Calculated properties

r2SCAN+U with independent particles and HSE06's gap, at long wavelengths predicts that Fe9O10 (P-1) (gap: HSE06, wavelength: 496, thickness: 200) has a long-wavelength refractive index (IPA) of 2.31 and a long-wavelength birefringence in the independent-particle approximation of 0.187.
r2SCAN+U with independent particles and HSE06's gap, at long wavelengths predicts that V<sub>3</sub>K<sub>3</sub>O<sub>8</sub> (P-3m1, #164) (gap: HSE06, wavelength: 589, thickness: 500) has a long-wavelength refractive index (IPA) of 1.96 and a long-wavelength birefringence in the independent-particle approximation of 0.024.
r2SCAN+rVV10 with independent particles and G0W0's gap, at long wavelengths gives Ga2GeTe (I-42d) (gap: G0W0, wavelength: 248, thickness: 500) a long-wavelength refractive index (IPA) of 3.51 and a long-wavelength birefringence in the independent-particle approximation of 0.023.
r2SCAN with independent particles and HSE06's gap, at long wavelengths gives HgTeO<sub>3</sub> (P-1, #2) (gap: HSE06, wavelength: 589, thickness: 500) a long-wavelength refractive index (IPA) of 2.137 and a long-wavelength birefringence in the independent-particle approximation of 0.046.